First-principles data

Formula	Space group	Case	Theory	Result
trigonal NbWMo	P3m1	neutral antisite Nb on the W sublattice, 27 atoms per supercell	TPSS	density of states N(E) averaged over approximately EF ± 0.4 eV 0.512 states/eV per atom
B2 ScCd	-	(110) facet, 9.9 Å thick layer	DFT-PBE	density of states N(E) averaged over approximately EF ± 0.2 eV 1.429 states/eV per atom
orthorhombic MnTiS2Br2	Pmm2	two-dimensional crystal, thickness 1 layer	rev-vdW-DF2	avg. NN distance rNN 2.476 Å; thickness d from the bottommost to the topmost atom 5.579 Å; lattice parameter a 3.539 Å; cell parameter along the b axis 4.876 Å
GeSi2O6	C2	Bi substituting for Si, 1 in 8	DFT-PBE	net spin magnetisation per cell 1 μB; maximum site-projected spin moment 0.266 μB